DFT results

At the PBEsol level, AlCu4InSc6 in I4/mmm, No. 139 shows a B_0 of 90 GPa. According to SOGGA11, F2INa3 in P-3m1, No. 164 has a B_0 of 22 GPa. At the PBEsol level, Bi4Mg5Sr in P-3m1, No. 164 shows a B_0 of 38 GPa. According to PBEsol, NO3Sc4 in Pm-3m, No. 221 has a B_0 of 202 GPa. At the PET-OMat-S (machine-learned potential) level, FeSeTe in Pmn2_1, No. 31 shows a B_0 of 114 GPa. According to r2SCAN, TaPd2 in Cmcm (remark: doubtful) has a B_0 of 225 GPa. At the LC-ωPBE level, Br6STl2 in Fm-3m, No. 225 shows a B_0 of 15 GPa. According to PBEsol, C6HfSi4Zr in Cm, No. 8 has a B_0 of 189 GPa.